Hf-O bond scission by aqueous HF2⁻ in Hf(OSiH3)2(OH)-OSiH3 (a model cluster for Hf silicate) (pathway with the entering group first bound to the metal, at 1 M etchant with 3 more explicit waters) was studied in r²SCAN-D4/SMD//B3LYP-D4 (remark: this method missed its lab check; the change with temperature is unreliable; the metal has fewer neighbors than in many solids, so may react far more easily than its film; the metal may hold too few waters; ωB97M-V's barriers on metals are below measured ones; forms with a further bridge, which can be much lower, were left out), where its log10 of the Eyring rate per bond in s⁻¹ (80 °C, 1 mol/L of etchant) equals 4.1.
Within ωB97M-V/C-PCM//B3LYP-D4, the cleavage of the silicon–bromine bond by aqueous F⁻ on a halogen-etched silicon surface modeled as a Si(SiH3)3–Br cluster (without additional explicit water molecules, etchant 1 mol L⁻¹, direct path (no adduct)) (remark: this method missed its lab check; the change with temperature is unreliable; rough, as its top isn't a saddle; with so few waters the barrier may be far off) is found to have a log10 of the Eyring rate per bond in s⁻¹ (80 °C, 1 mol/L of etchant) of 9.2.
the reaction Si(OH)3-SiH(SiH3)2 + H2O (Si-Si cleavage, aqueous, Si cluster model) (associative pathway in pure water, 3 extra explicit H2O) was studied in r²SCAN-D4/SMD//B3LYP-D4 (remark: this method missed its lab check; the change with temperature is unreliable), where its log10 of the Eyring rate per bond in s⁻¹ (80 °C, in pure water) equals 0.4 and its log10 of the Eyring rate per bond in s⁻¹ (160 °C, in pure water) equals 0.9.
the oxidation of the Al–As bond in the AlAs cluster model Al(OH)2(H2O)-AsH2 by Br2 in aqueous solution (3 extra explicit H2O, [etchant] = 1 M, multistep oxidation pathway) was studied in LC-ωPBE-D3(BJ)/SMD//B3LYP-D4 (remark: this method missed its lab check; the change with temperature is unreliable; rough, as its top isn't a saddle; the metal has fewer neighbors than in many solids, so may react far more easily than its film; the metal may hold too few waters; ωB97M-V's barriers on metals are below measured ones), where its log10 of the Eyring rate per bond in s⁻¹ (80 °C, 1 mol/L of etchant) equals 10.9.